Calculated properties

We ran r2SCAN meta-GGA on a neutral vacant Ca site (next to 4 Au and 3 Ga) in Ca4AuGa3 [Pmm2] (32-atom supercell, elemental reference states) and found that its defect formation enthalpy ΔH_f is 1.86 eV.
We ran PBEsol+U on cubic strontium titanate and found that its calculated largest E_g near the Fermi energy is 2.031 eV and its calculated electronic gap between occupied and empty levels is 2.031 eV. In the lab, it shows a band gap of 3.2 eV (298 K).
When Sr2PbSnO6 [P21/c] is calculated with r2SCAN meta-GGA, the m_h* (harmonic average over directions) is 2.180 m0.
When Al8P5BiAs2 [Pm] is calculated with HLE17, the m_h* (harmonic average over directions) is 0.372 m0.
When WMo3ReS10 [Cm] is calculated with HSE06+D3(BJ), the calculated electronic band gap is 0.00 eV.
When a neutral vacant S site in Y6SiTe3S2 [C2/m] (36 atoms/cell) is calculated with HSE06 hybrid DFT, the average DOS within approximately ±0.4 eV of the Fermi level is 0.345 states/eV per atom.
We ran vdW-DF-cx on a sheet of Ti2Sn3S4Se6 [Cm] (2 layers) and found that its calculated electronic band gap is 0.29 eV.
We ran DFT-LDA on a neutral vacant Zn site (site 5 of 8) in ordered ZnS0.375Te0.625 [Pm] (32-atom supercell, elemental reference states) (remark: doubtful: it includes the strain energy of another functional's geometry) and found that its defect formation enthalpy ΔH_f is 2.15 eV.